Simulation summary

Zn-substituted anatase TiO2 with 1 Zn on the Ti sublattice and 1 vacancy on the O sublattice per 8 f.u., lowest-energy arrangement identified, zero stress, space group Cm (No. 8) / r2SCAN+rVV10 (remark: not checked against measurements) / length of the shortest cell axis: 3.700 Å / second-largest lattice parameter: 3.869 Å / length of the longest unit-cell vector: 9.935 Å / V/Z: 35.55 Å^3 / maximum displacement from an ideal lattice site: 1.08 Å
defect-pyrochlore-structured KNbO3, stress-free, space group Cc / r2SCAN+rVV10 (remark: not checked against measurements; the defect-pyrochlore cell's phonons weren't tested) / length of the shortest cell axis: 10.571 Å / second-largest lattice parameter: 10.576 Å / length of the longest unit-cell vector: 10.586 Å / V/Z: 73.97 Å^3 / maximum displacement from an ideal lattice site: 0.13 Å
α-PbO2-like TiO2 with Ce occupying 1 of the Ti sites in 8 formula units, sp. gr. C2, zero external stress / r2SCAN+rVV10 (remark: not checked against measurements; the α-PbO2-type cell is partly reconstructed; the α-PbO2-type cell's phonons weren't tested) / length of the shortest cell axis: 4.675 Å / second-largest lattice parameter: 4.948 Å / length of the longest unit-cell vector: 5.542 Å / V/Z: 32.04 Å^3 / maximum displacement from an ideal lattice site: 0.37 Å
anatase TiO2 with 1 S for O in 8 formula units, stress-free, space group P1 / r2SCAN+rVV10 (remark: not checked against measurements) / length of the shortest cell axis: 3.778 Å / second-largest lattice parameter: 3.849 Å / length of the longest unit-cell vector: 9.660 Å / V/Z: 35.12 Å^3 / maximum displacement from an ideal lattice site: 0.81 Å
BaSnO3 with the ilmenite structure, R-3, cell relaxed at zero pressure / r2SCAN+rVV10 (remark: not checked against measurements; the ilmenite-type cell's phonons weren't tested) / length of the shortest cell axis: 5.680 Å / second-largest lattice parameter: 5.680 Å / length of the longest unit-cell vector: 17.179 Å / V/Z: 80.01 Å^3 / maximum displacement from an ideal lattice site: 0.20 Å
brookite TiO2 with 1 substitutional Zn_Ti and 1 V_O in 16 formula units, lowest-energy config. found, stress σ = 0, s.g. P1 / r2SCAN+rVV10 (remark: not checked against measurements; the brookite cell's phonons weren't tested) / length of the shortest cell axis: 5.149 Å / second-largest lattice parameter: 5.448 Å / length of the longest unit-cell vector: 9.170 Å / V/Z: 32.15 Å^3 / maximum displacement from an ideal lattice site: 0.24 Å
anatase TiO2 with 1 N for O and 1 F for O in 16 formula units, lowest arrangement found, stress-free, space group Pmm2 / r2SCAN+rVV10 (remark: not checked against measurements) / length of the shortest cell axis: 3.775 Å / second-largest lattice parameter: 3.792 Å / length of the longest unit-cell vector: 9.530 Å / V/Z: 34.11 Å^3 / maximum displacement from an ideal lattice site: 0.13 Å
anatase TiO2 with 3 Ti replaced by Sc plus 1 Sc interstitial per 16 f.u., lowest-energy config. found, stress σ = 0, s.g. P1 / r2SCAN+rVV10 (remark: not checked against measurements) / length of the shortest cell axis: 3.836 Å / second-largest lattice parameter: 3.909 Å / length of the longest unit-cell vector: 9.550 Å / V/Z: 35.80 Å^3 / maximum displacement from an ideal lattice site: 0.48 Å
anatase TiO2 with 1 Sr for Ti and 2 F for O in 8 formula units, lowest arrangement found, stress-free, space group P-42m / r2SCAN+rVV10 (remark: not checked against measurements) / length of the shortest cell axis: 3.788 Å / second-largest lattice parameter: 3.788 Å / length of the longest unit-cell vector: 10.514 Å / V/Z: 37.71 Å^3 / maximum displacement from an ideal lattice site: 0.88 Å
α-PbO2-type TiO2 with 3 Ce for Ti in 8 formula units, one quasi-random cell, stress-free, space group P1 / r2SCAN+rVV10 (remark: not checked against measurements; the α-PbO2-type cell is partly reconstructed; the α-PbO2-type cell's phonons weren't tested) / length of the shortest cell axis: 5.046 Å / second-largest lattice parameter: 5.109 Å / length of the longest unit-cell vector: 5.636 Å / V/Z: 36.23 Å^3 / maximum displacement from an ideal lattice site: 0.52 Å
α-PbO2-type TiO2 with 2 Bi substituted for Ti and 1 O vacancy per 12 formula units, most stable ordering identified (P-1), optimized at zero stress / r2SCAN+rVV10 (remark: not checked against measurements; the α-PbO2-type cell is partly reconstructed; the α-PbO2-type cell's phonons weren't tested) / length of the shortest cell axis: 4.838 Å / second-largest lattice parameter: 4.889 Å / length of the longest unit-cell vector: 5.439 Å / V/Z: 32.07 Å^3 / maximum displacement from an ideal lattice site: 1.24 Å
TiO2 in the anatase structure with Ti-site substitution of 1 Hf per 8 f.u., P-42m, cell relaxed at zero pressure / r2SCAN+rVV10 (remark: not checked against measurements) / length of the shortest cell axis: 3.800 Å / second-largest lattice parameter: 3.800 Å / length of the longest unit-cell vector: 9.676 Å / V/Z: 34.92 Å^3 / maximum displacement from an ideal lattice site: 0.11 Å
4H phase of KTaO3, sp. gr. P21, zero external stress / r2SCAN+rVV10 (remark: not checked against measurements; the 4H hexagonal cell's phonons weren't tested) / length of the shortest cell axis: 5.818 Å / second-largest lattice parameter: 5.856 Å / length of the longest unit-cell vector: 9.640 Å / V/Z: 71.08 Å^3 / maximum displacement from an ideal lattice site: 0.24 Å
Lu-substituted anatase TiO2 with 2 Lu on the Ti sublattice and 1 vacancy on the O sublattice per 16 f.u., lowest-energy config. found, stress σ = 0, s.g. P1 / r2SCAN+rVV10 (remark: not checked against measurements) / length of the shortest cell axis: 3.798 Å / second-largest lattice parameter: 3.799 Å / length of the longest unit-cell vector: 9.832 Å / V/Z: 35.46 Å^3 / maximum displacement from an ideal lattice site: 0.49 Å
ilmenite-type LaLuO3, stress-free, space group R-3 / r2SCAN+rVV10 (remark: not checked against measurements; the ilmenite-type cell's phonons weren't tested) / length of the shortest cell axis: 5.849 Å / second-largest lattice parameter: 5.849 Å / length of the longest unit-cell vector: 15.344 Å / V/Z: 75.76 Å^3 / maximum displacement from an ideal lattice site: 0.12 Å
Y-substituted anatase TiO2 with 2 Y on the Ti sublattice and 1 vacancy on the O sublattice per 24 f.u., lowest-energy ordering sampled, stress-free Pm structure / r2SCAN+rVV10 (remark: not checked against measurements) / length of the shortest cell axis: 3.792 Å / second-largest lattice parameter: 3.796 Å / length of the longest unit-cell vector: 9.803 Å / V/Z: 35.28 Å^3 / maximum displacement from an ideal lattice site: 0.60 Å
Al-substituted anatase TiO2 with 2 Al on the Ti sublattice and 1 vacancy on the O sublattice per 8 f.u., most stable ordering identified (P-1), optimized at zero stress / r2SCAN+rVV10 (remark: not checked against measurements; the anatase cell is partly reconstructed; a lower form of the anatase cell exists) / length of the shortest cell axis: 3.404 Å / second-largest lattice parameter: 3.623 Å / length of the longest unit-cell vector: 10.292 Å / V/Z: 30.90 Å^3 / maximum displacement from an ideal lattice site: 1.28 Å
α-PbO2-type TiO2 co-doped with 1 Ta on Ti sites and 1 N on O sites in 16 formula units, lowest-energy config. found, stress σ = 0, s.g. P1 / r2SCAN+rVV10 (remark: not checked against measurements; the α-PbO2-type cell's phonons weren't tested) / length of the shortest cell axis: 4.550 Å / second-largest lattice parameter: 4.901 Å / length of the longest unit-cell vector: 5.515 Å / V/Z: 30.74 Å^3 / maximum displacement from an ideal lattice site: 0.08 Å
α-PbO2-type TiO2 with 2 In substituted for Ti and 1 O vacancy per 12 formula units, lowest-energy config. found, stress σ = 0, s.g. P1 / r2SCAN+rVV10 (remark: not checked against measurements; the α-PbO2-type cell's phonons weren't tested) / length of the shortest cell axis: 4.606 Å / second-largest lattice parameter: 4.973 Å / length of the longest unit-cell vector: 5.567 Å / V/Z: 31.88 Å^3 / maximum displacement from an ideal lattice site: 0.47 Å
α-PbO2-type TiO2 with 2 Nd substituted for Ti and 1 O vacancy per 16 formula units, lowest-energy config. found, stress σ = 0, s.g. P1 / r2SCAN+rVV10 (remark: not checked against measurements; the α-PbO2-type cell is partly reconstructed; the α-PbO2-type cell's phonons weren't tested) / length of the shortest cell axis: 4.715 Å / second-largest lattice parameter: 5.029 Å / length of the longest unit-cell vector: 5.445 Å / V/Z: 32.23 Å^3 / maximum displacement from an ideal lattice site: 1.87 Å
brookite TiO2 with 2 Al for Ti and 2 Cl for O in 8 formula units, lowest arrangement found, stress-free, space group P21 / r2SCAN+rVV10 (remark: not checked against measurements; the brookite cell's phonons weren't tested) / length of the shortest cell axis: 5.239 Å / second-largest lattice parameter: 5.553 Å / length of the longest unit-cell vector: 9.396 Å / V/Z: 33.98 Å^3 / maximum displacement from an ideal lattice site: 0.70 Å
anatase-type TiO2 with Ti-site co-doping by 1 La and 1 Ta per 8 formula units, lowest-energy config. found, stress σ = 0, s.g. P1 / r2SCAN+rVV10 (remark: not checked against measurements) / length of the shortest cell axis: 3.771 Å / second-largest lattice parameter: 3.804 Å / length of the longest unit-cell vector: 10.476 Å / V/Z: 37.56 Å^3 / maximum displacement from an ideal lattice site: 0.78 Å
α-PbO2-like TiO2 with Ge occupying 5 of the Ti sites in 8 formula units, single SQS, zero stress, space group P1 / r2SCAN+rVV10 (remark: not checked against measurements; the α-PbO2-type cell's phonons weren't tested) / length of the shortest cell axis: 4.406 Å / second-largest lattice parameter: 4.813 Å / length of the longest unit-cell vector: 5.384 Å / V/Z: 28.54 Å^3 / maximum displacement from an ideal lattice site: 0.10 Å